DFT-r2SCAN gives the (100) surface of BaMgGa3 (I-4m2) (13.5 Å film) a surface formation energy of 0.82 J/m².